Simulation summary

At the HSE06 level, a calcium–tin defect pair (CaGa–SnGa) in β-gallium oxide (charge +1, spin 1/2, on the Ga site with 6 O at a mean 2.00 Å and the Ga site with 6 O at a mean 2.00 Å, about C1 symmetry, nucleus: Ga with 6 O at 1.94 to 2.08 Å, 4.38 Å from the atom with the most spin) shows a ⁶⁹Ga quadrupolar coupling constant C_Q of 11.4 MHz, an asymmetry parameter η of 0.21, a net spin within the atom's Voronoi cell of 0.000 electrons, a s-projected spin magnetization within the atom's PAW sphere of -0.001 electrons and a N_d↑ − N_d↓ in the atom's PAW sphere of 0.001 electrons.

According to PBEsol on HSE06 geometries, N on O's site next to Y on Zr's site in monoclinic ZrO2 (space group P21/c) (charge +1, spin 1/2, on the O site with 3 Zr at a mean 2.09 Å, about C1 symmetry, nucleus: Y with 6 O at 2.17 to 2.32 Å and 1 N at 3.02 Å, part of the defect, 3.02 Å from the atom with the most spin) has a net spin within the atom's Voronoi cell of 0.000 electrons.

At the HSE06 on r2SCAN geometries level, a Ga atom (bonded to 4 O; 3.76 Å from the defect) at an O vacancy (charge 0; the missing O was bonded to 2 Ga and 1 Zn; nearest metals Ga at 1.2 Å, Ga at 1.5 Å, Zn at 2.7 Å, Ga at 3.5 Å and Zn at 3.6 Å) in amorphous Ga-Zn mixed oxide with a molar Ga-to-Zn ratio of 2:1 (remark: such values missed their lab check; a learned potential made the glass; includes a lasting rearrangement of the glass) shows a C_Q(⁷¹Ga) of 10.5 MHz.

At the transition-state theory on rev-vdW-DF2//r2SCAN+rVV10 level, the etch step (*Ge)GeBr3 + HBr(g) → *GeH + GeBr4(g) (HBr breaking the last Ge-Ge back bond; once the site has reacted with 2 Br2) on Br-terminated Ge(100)-(2×1) (one Br per dimer atom) (1.28 nm² cell) (remark: r2SCAN+rVV10 missed its lab check on barriers; a barrierless path may exist; a higher saddle may lie on the way; includes the strain of a crowded layer; other bonds change too; the saddle covers only a later part of the step) shows a log10 of the first-order rate constant (s⁻¹) for crossing the barrier from the path's starting structure at 25 °C of -1.9, a log10 of the first-order rate constant (s⁻¹) for crossing the barrier from the path's starting structure at 250 °C of 3.6 and a log10 of the first-order rate constant (s⁻¹) for crossing the barrier from the path's starting structure at 600 °C of 6.6.

At the PBEsol on HSE06 geometries level, a tantalum–hydrogen defect pair (Ta_Hf–Hᵢ) in orthorhombic hafnium oxide (HfO₂) (space group Pca2₁, No. 29) (charge -3, spin 1/2, about C1 symmetry, nucleus: Ta with 1 H at 1.79 Å and 6 O at 2.11 to 2.35 Å, part of the defect and with the most spin) (remark: transition-metal guests' couplings missed their lab check; the electron may be partly the host's own; the orbital term is left out, and may be large; the isotropic part lacks core polarization) shows an anisotropic hf constant b(¹⁸¹Ta) (defined by A∥ = a + 2b) of 47.0 MHz.

According to r2SCAN with semicore states, an In atom (bonded to 6 O at 2.09 to 2.26 Å) in amorphous oxide with a metal composition of In:Ga:Zn = 5:1:3 (defect-free, quenched sample 5) (remark: such values missed their lab check, which had only other elements; a learned potential made the glass) has a ¹¹⁵In C_Q of -141 MHz.

At the r2SCAN on PBEsol geometries level, amorphous Co35Al65 (melt-quenched, begun with parallel moments) (remark: this functional tends to overestimate metals' moments; a learned potential made the glass) shows a mean site moment size of 0.11 μB and a largest atomic moment (magnitude) of 1.18 μB.

At the transition-state theory on r2SCAN+rVV10 level, the reaction O-BiCl2* + Sb(SiMe3)3 → O-BiCl(Sb(SiMe3)2)* + SiMe3Cl (ligand swap with a co-reactant; following O-H* + BiCl3 → O-BiCl2* + HCl; the grafted Bi is bonded to one O of the surface) on low-cristobalite SiO₂(101) with 4.9 single silanol groups per square nanometre (1.63 nm² cell) (remark: not checked against measurements) shows a base-10 logarithm of the rate constant (s⁻¹) at 100 °C, with the adsorbed state as the initial state of -0.4, a base-10 logarithm of the rate constant (s⁻¹) at 200 °C, with the adsorbed state as the initial state of 2.3, a base-10 logarithm of the rate constant (s⁻¹) at 300 °C, with the adsorbed state as the initial state of 4.0 and a base-10 logarithm of the rate constant (s⁻¹) at 400 °C, with the adsorbed state as the initial state of 5.2.

At the transition-state theory on r2SCAN+rVV10 level, the reaction Al(CH3)3(g) → Al(CH3)2* + CH3* (dissociative adsorption) at two atoms of one trimer (bare As and bare As) on clean InAs(111)B-2×2 (1.92 nm² cell) (remark: this method missed its lab check on barriers) shows a log rate (base 10, s⁻¹ per free site) with the gas at 1 Torr as the initial state, at 400 °C of -5.1, a log rate (base 10, s⁻¹ per free site) with the gas at 1 Torr as the initial state, at 550 °C of -4.1, a log rate (base 10, s⁻¹ per free site) with the gas at 1 Torr as the initial state, at 700 °C of -3.3, a base-10 logarithm of the rate constant (s⁻¹) at 400 °C, with the adsorbed state as the initial state of 2.4, a base-10 logarithm of the rate constant (s⁻¹) at 550 °C, with the adsorbed state as the initial state of 4.2 and a base-10 logarithm of the rate constant (s⁻¹) at 700 °C, with the adsorbed state as the initial state of 5.5.

At the HSE06 level, a cadmium vacancy defect (VCd) in zinc-blende cadmium telluride (net spin 1 μB at charge -1 and 0 μB at charge -2) (remark: one charge is never the lowest (negative U); from an extrapolated curve; such values missed their lab check) shows a Franck–Condon energy E_FC in final charge state -1, from the ground-state geometry of initial charge state -2 of 0.17 eV and a Huang–Rhys factor for lattice relaxation after the charge-state change -2 → -1, evaluated in charge state -1 of 25.

At the r²SCAN level, an excess hydrogen atom in a-Ta₅₀Si₂₀N₃₀ (in one cell, at the most stable site, with nearby atoms Ta 1.85, Ta 1.85, N 2.41 Å away) (remark: a learned potential made the glass) shows a Bader charge on H of -0.48 e, an approximate partial volume of H of 2.5 Å3 and a largest single-atom displacement in the host matrix (species: Si) of 0.16 Å.

According to r2SCAN molecular dynamics, one impact of a neutral 25 eV Ar atom on WS₂ (monolayer) (incident along the normal, aimed at a point 0.1 Å from the highest W atom, on a line that passes 1.77 Å from S at the top and 1.80 Å from S at the top, slab at 0 K, depths below the host's highest atom, negative above it) (remark: one trajectory, not a mean) has a rise in potential energy 48.3 fs into the simulation of 15.24 eV, a rise in potential energy 63.7 fs into the simulation of 13.24 eV, a rise in potential energy 76.7 fs into the simulation of 14.22 eV, a rise in potential energy 88.8 fs into the simulation of 14.29 eV, a rise in potential energy 100.4 fs into the simulation of 12.62 eV and a rise in potential energy 111.8 fs into the simulation of 9.77 eV.

At the PBEsol level, zinc blende GaN with Be on 25% of the cation sites and Zr on 25% of the cation sites (stress-free, one quasi-random Ga24Be12Zr12N48 cell) (remark: not checked against measurements) shows an a of 4.492 Å.

According to r²SCAN, a Zn atom (neighbours O at 1.99, 2.01, 2.04, 2.06 and 2.36 Å; nearest metal Ga at 2.97 Å; 3.09 Å from the defect) at interstitial H (charge +1; as a hydroxyl; nearest metals Ga at 2.4 Å, Ga at 2.4 Å, Ga at 2.5 Å, Ga at 2.9 Å and Zn at 3.1 Å) in amorphous Ga-Zn oxide (Ga:Zn = 5:1) (remark: not checked against measurements; a learned potential made the glass; without the cell's charged background, about 0.2 eV higher per unit of positive charge; with the core hole its sign may differ) has an initial-state Zn 1s core-level shift (CLS) from the mean Zn binding energy in the defect-free film of 0.12 eV and a change in the atom's initial-state Zn 1s binding energy on introducing the defect of 0.57 eV.

At the LAK on r2SCAN geometries level, an O atom (neighbours Zn at 1.86 Å (which has 4 O), Ga at 1.86 Å (5 O), Ga at 1.88 Å (3 O); 3.26 Å from the defect) at an O vacancy holding one H (charge 0; as H on metal; the missing O was bonded to 2 Ga and 1 Zn; nearest metals Ga at 1.8 Å, Ga at 1.9 Å, Zn at 2.1 Å, Zn at 3.5 Å and In at 3.7 Å) in amorphous oxide with a metal composition of In:Ga:Zn = 1:4:1 (remark: a learned potential made the glass; it may ionize in a larger cell; this form is never the stable one in HSE06) shows a s-projected atomic spin population (PAW sphere) of 0.008 electrons and a p spin population ρ_p inside the atom's PAW sphere of 0.055 electrons.

At the r²SCAN level, decohesion at a (100) layer of aluminum atoms substituting for copper in cubic copper (Cu) (space group Fm3̄m, No. 225) (3.92 Al per nm² or 1 per 4 primitive cells of the plane, neutral cell, cut between atomic planes 1.79 Å apart, with Al on the relaxed surface after cleaving) shows a work function Φ (of the face with Al) of 4.54 eV.

At the binary-encounter-Bethe (BEB) theory on Hartree-Fock orbitals with an ωB97M-V threshold level, gaseous SeO (name: selenium monoxide) (remark: this method missed its lab check) shows a peak total electron-impact ionisation cross-section of 5.03 Å².

At the r2SCAN+rVV10 level, a free-standing (011) slab of antipolar orthorhombic (Pbca) Hf₀.₅Zr₀.₅O₂ with 8 cation layers (indexed on a 10.0 × 5.2 × 5.1 Å cell, Hf and Zr in alternate planes, with 6 H2O taken up on each face per 73 Å² cell) (remark: not checked against measurements; some molecules are loosely bound and turn easily; sensitive to the arrangement of H) shows a magnitude of the vacuum potential step across the slab of 0.12 eV and a change in ionization potential relative to the bare film (from the bulk VBM, averaged over both surfaces) of -0.84 eV.

At the r²SCAN level, a Ga atom (bonded to 4 O; to 5 O without the defect; 3.01 Å from the defect) at interstitial H (charge -1; as H on metal; nearest metals Ga at 1.9 Å, In at 1.9 Å, Ga at 3.0 Å, Ga at 3.2 Å and Ga at 3.3 Å) in amorphous In-Ga-Zn oxide (In:Ga:Zn = 2:3:1) (remark: such values missed their lab check; a learned potential made the glass; usually not the lowest form at this charge) shows a C_Q(⁷¹Ga) of -7.6 MHz and an electric field gradient asymmetry parameter of 0.82.

According to HSE06 on r2SCAN+rVV10 geometries, Cd-doped γ-InSe (space group R3m), 6.25% Cd on the In sublattice, 1.1×10²¹ cm⁻³ (bulk layered crystal, periodic array of neutral dopants, site beside 3 Se and 1 In (in its layer's lower half, along z), at the undoped r2SCAN+rVV10 lattice, site symmetry 3m, no spin-orbit coupling) (remark: this method missed its lab check; another form is close in energy, and other methods may prefer it) has a ΔE_BM (pristine host, rigid-band model, equal hole density) of 0.926 eV, a rigid-band m*_opt of the dopant-free host at matched hole concentration of 0.640 m₀ and a bare plasma frequency ω_p of the pristine host under rigid-band p-type doping to the same carrier density of 1.51 eV.

At the rev-vdW-DF2 level, the band of the skeletal bend at C bonded to three C and Hf (mixed with the skeletal bend at CH bonded to two C and Hf; the lower in wavenumber of 2 such; 4 modes per cell) at the reacting site after the step N-H* + Hf(MeCp)2Me(OMe) → N-Hf(MeCp)2(OMe)* + CH4 on β-Si₃N₄(0001) with 6.0 NH₂/nm² and 6.0 NH/nm² (1.5 nm² cell) (remark: not checked against measurements; the product may have lower forms; less sure, as it couples to atoms that were held) shows an absolute IR intensity A per cell (E-field perpendicular to the surface) of 2.0 km/mol.

According to LDA, a parallel GaS homobilayer undergoing a sliding-induced stacking transition from AbbA BccB to AbbA CaaC (under a vertical pressure of 8 GPa, sites lettered from the bottom, anions in capitals) (remark: not checked against measurements) has a shear domain-wall energy per unit length in the FK model of 1.666 eV/nm, an E_DW (tensile wall, FK model) of 2.702 eV/nm and a tensile domain-wall width w from the Frenkel-Kontorova (FK) model of 2.94 nm.

At the rev-vdW-DF2 level, the reaction Ir(hfac)* + O* → Ir* + CF3C(O)2CHC(CF3)O* on Ir(100) (hfac: hexafluoroacetylacetonate) (remark: this method puts whole depositions too far uphill) shows a reaction energy relative to isolated adsorbed species, without coadsorbate interactions of 0.44 eV.

At the PBE0-D3(BJ)//ωB97X-D3(BJ) level, the reactant complex of the gas-phase ligand exchange Cu(P(CH3)3)(acac) + Zn(C2H5)2 → Cu(P(CH3)3)(C2H5) + Zn(C2H5)(acac) (singlet; acac: acetylacetonate) (remark: not checked against measurements) shows an enthalpy at 298 K with respect to the infinitely separated reactants of -64.0 kJ mol⁻¹.